Computed values

* orthorhombic Bi1 Mn2 O5 [Pbam, no. 55]: r2SCAN+U electric field gradient (EFG) V_zz at bismuth nuclei -14.8 ×10²¹ V/m², Bi-site field-gradient asymmetry parameter 0.19, absolute value of the nuclear quadrupole coupling constant of bismuth 151 MHz, highest ν_NQR(Bi) 25.0 MHz
* Cs3NaBe2H8 [P-3m1]: r2SCAN shifted to the HSE06 gap n_∞ 1.70, ion-clamped dielectric constant 2.90, index of refraction at 589 nm 1.74, Δn(λ → ∞) 0.022, Δn(589 nm) 0.025, Abbe number 30
* hexagonal Al1 Cu6 Zn1 [P-6m2, no. 187]: DFT (r2SCAN) 11 component of the elastic stiffness tensor in Voigt notation 232 GPa, 12 component of the elastic stiffness tensor in Voigt notation 135 GPa, 13 component of the elastic stiffness tensor in Voigt notation 86.8 GPa, 33 component of the elastic stiffness tensor in Voigt notation 277 GPa, 44 component of the elastic stiffness tensor in Voigt notation 46.1 GPa
* tetragonal Ca2 Ir1 N1 Zn1 [P4/mmm, no. 123]: DFT (r2SCAN) absolute value of the nuclear quadrupole coupling constant of zinc 13.7 MHz, highest ν_NQR(Zn) 4.11 MHz, electric field gradient (EFG) V_zz at nitrogen nuclei -3.11 ×10²¹ V/m², N-site field-gradient asymmetry parameter 0.00, absolute value of the nuclear quadrupole coupling constant of nitrogen 1.54 MHz, highest ν_NQR(N) 1.15 MHz